{"formula": "BAsO₄", "sg": "I4̄, no. 82", "case": "on the lattice of BPO4", "xc": "GGA-PBEsol", "static dielectric constant": 5.9}
{"formula": "BaLuO₂I", "sg": "Cmcm, no. 63", "xc": "GGA-PBEsol", "static dielectric constant": 13.3}